Calculated properties

With HSE, we obtain for MgTiGa2 (P4/mmm) a computed band gap E$_{g}$ of 0.0 eV.

Calculations on Mo2N (P42/mnm) with r2SCAN-L yield a computed band gap E$_{g}$ of 0.0 eV. In experiments on Mo2N (phase not stated), the band gap is 0 eV (a metal, no gap).

With ωB97X, we obtain for Sr$_{2}$Ti$_{3}$O$_{8}$ (C2/m) a computed band gap E$_{g}$ of 9.5 eV.

With BLYP+D3, we obtain for SrBi$_{2}$O$_{4}$ (C2/m) (biaxially strained by -2% in the (100) plane) a computed band gap E$_{g}$ of 2.9 eV.

Calculations on CaNiGe$_{2}$ (Cmcm) with PBEsol+DMFT yield a computed band gap E$_{g}$ of 0.0 eV.

With HSE12s, we obtain for AlAuB4 (P6/mmm) (at 9 GPa) a computed band gap E$_{g}$ of 0.0 eV.

Calculations on BeAs2 (C2/c) (-0.8% biaxial strain in the (001) plane) with TPSSh yield a computed band gap E$_{g}$ of 0.9 eV.

Calculations on MgZnSc$_{4}$Se$_{8}$ (F-43m) (biaxially strained by +1% in the (001) plane) with HSE yield a computed band gap E$_{g}$ of 1.5 eV.

Calculations on Nb3Si5C8 (P3m1) (at 2 GPa) with HSE yield a computed band gap E$_{g}$ of 0.0 eV.

Calculations on Al$_{3}$Mo$_{2}$Cu (P4/mmm) (biaxially strained by +1% in the (001) plane) with r²SCAN yield a computed band gap E$_{g}$ of 0.0 eV.

Calculations on SrReF$_{6}$ (R-3m) (lattice parameters set to BaReF$_{6}$ values) with HSE yield a computed band gap E$_{g}$ of 4.1 eV.

Calculations on silver cyanide (AgCN) (P6mm) with HSE06+D3 yield a computed band gap E$_{g}$ of 3.4 eV.

With r2SCAN+SOC, we obtain for IrCuAl2 (Cmme) a computed band gap E$_{g}$ of 0.0 eV.

With HSE, we obtain for Ga$_{3}$AlBSb$_{5}$ (R3m) (biaxially strained by +2% in the (0001) plane) a computed band gap E$_{g}$ of 0.0 eV.

With DD-r2SCANH, we obtain for ramsdellite TiO2 (Pnma) (-1.5% uniaxial strain along [010]) a computed band gap E$_{g}$ of 4.6 eV. In experiments on unstrained TiO2 (anatase, I41/amd), the band gap is 3.3 eV (298 K, stated as direct).

With r2SCAN+SOC, we obtain for MgTa$_{2}$Pt$_{4}$Zn (R-3m) a computed band gap E$_{g}$ of 0.0 eV.